Computed values

| compound | case | functional | remark | result |
|---|---|---|---|---|
| free-standing ZrO2 slab (parent phase: monoclinic P21/c, orientation: (111), cation layers: 5) | with 4 × (O replaced by 2 F) on each face per 49 Å² cell | r2SCAN+rVV10 | not checked against measurements | average bond length d of surface F atoms with 1 cation neighbor 1.89 angstrom; avg. Bader charge of surface F (1-fold cation-coordinated) -0.65 e; mean d(M–F_2c) at the surface 2.16 angstrom; ⟨q_Bader⟩ of surface F_2c -0.75 e; mean d(M–F_3c) at the surface 2.25 angstrom; ⟨q_Bader⟩ of surface F_3c -0.78 e |
| unsupported 2-cation-layer (111) slab cleaved from ferroelectric o-HfO2 (Pca21) | polar axis c, with 4 × (O replaced by 2 F) on each face per 45 Å² cell, faces named by its polarization as cut | r2SCAN+rVV10 | not checked against measurements; the film left that phase as it relaxed, and what it became depends on the search; the phase may yet survive in DFT | mean bond length of F bound to 1 cation (at the polarization's negative face) 1.88 Å; mean Bader charge of F bound to 1 cation (at the polarization's negative face) -0.65 e; mean M–(μ_2-F) bond distance on the face with negative bound charge 2.12 angstrom; mean Bader charge on F atoms coordinated to 2 cations on the negatively poled surface -0.74 e; mean M–(μ_3-F) bond distance on the face with negative bound charge 2.30 angstrom; mean Bader charge on F atoms coordinated to 3 cations on the negatively poled surface -0.76 e |